DFT results

According to HSEsol, Sn2CuAuAg7 (Cm, no. 8) (remark: doubtful: the cell and its end members may not have kept one structure) has an energy of mixing ΔE_mix (reference states: Au8CuSn2 and Ag8CuSn2, both in space group C2/m) of -9.819 meV atom⁻¹.